First-principles data

Sr2TlInBr6 (R3) by vdW-DF-cx → energy of formation -1.91 eV per atom
orthorhombic HfAl$_{5}$ (Cmmm, no. 65) by GGA-PBEsol → energy of formation -0.21 eV per atom
rhombohedral Sr$_{3}$Lu$_{4}$O$_{9}$ (R32, no. 155) by MACE-MPA-0+D3(BJ) (machine-learned potential) → energy of formation -3.55 eV per atom
cubic CaAgBi (F$\bar{4}$3m, no. 216) by vdW-DF-cx → energy of formation -0.54 eV per atom
monoclinic Na$_{2}$LaBiS$_{4}$ (P2/m, no. 10) by HSE (remark: doubtful: it includes the strain energy of another functional's geometry) → energy of formation -1.42 eV per atom
trigonal SrLaAl$_{2}$Si$_{2}$ (P$\bar{3}$m1, no. 164) by LAK → energy of formation -0.53 eV per atom
trigonal NaHf$_{2}$N$_{3}$ (P$\bar{3}$m1, no. 164) by GGA-PBEsol → energy of formation -1.61 eV per atom
AgHg2InS4 (Cm) by TPSS (remark: doubtful: it includes the strain energy of another functional's geometry) → energy of formation -0.22 eV per atom
HfZrTiTeS5 (P1) by MACE-MPA-0 (machine-learned potential) (remark: doubtful: it includes the strain energy of another functional's geometry) → energy of formation -1.34 eV per atom
monoclinic Hg$_{2}$Zn$_{2}$SeS$_{3}$ (C2, no. 5) by HSE → energy of formation -0.60 eV per atom
HfNi2P2 (P-3m1) by vdW-DF-C09 → energy of formation -0.88 eV per atom
monoclinic Al$_{4}$TiO$_{8}$ (C2/m, no. 12) by r2SCAN+rVV10 → energy of formation -3.34 eV per atom
orthorhombic Mg$_{2}$PdO$_{4}$ (Cmmm, no. 65) by WC → energy of formation -1.87 eV per atom
tetragonal Ti$_{2}$Ru$_{3}$AgAl$_{2}$ (I$\bar{4}$m2, no. 119) by HSE → energy of formation -0.75 eV per atom
Li2ZnBr2Cl2 (Cmm2) by PET-OMAD-S+D3(BJ) (machine-learned potential) → energy of formation -1.53 eV per atom
orthorhombic In$_{2}$S$_{2}$Se (Immm, no. 71) by HSE → energy of formation -0.55 eV per atom
tetragonal Cu$_{2}$AlGaS$_{4}$ (I$\bar{4}$, no. 82) by r²SCAN → energy of formation -0.86 eV per atom
ScZrZn2 (P4/mmm) by GGA-PBEsol → energy of formation -0.33 eV per atom
monoclinic sodium germyl (NaGeH$_{3}$) (P2$_{1}$/m, no. 11) by GGA-PBEsol (remark: doubtful: it relaxed to a cell whose proportions differ from the given one's by over 8%) → energy of formation -0.07 eV per atom
trigonal InGa$_{3}$Al$_{2}$P$_{6}$ (P3m1, no. 156) by rSCAN → energy of formation -0.55 eV per atom
tetragonal HfThI$_{8}$ (I$\bar{4}$m2, no. 119) by r2SCAN+D3(BJ)+SOC (remark: doubtful: it includes the strain energy of another functional's geometry) → energy of formation -1.38 eV per atom
tetragonal MgNiP (P4/nmm, no. 129) by optB86b-vdW → energy of formation -0.62 eV per atom
cubic RhCd (P2$_{1}$3, no. 198) by PET-OMat-S (machine-learned potential) → energy of formation 0.11 eV per atom
Li2LaAlO4 (I-42m) by HSE → energy of formation -2.91 eV per atom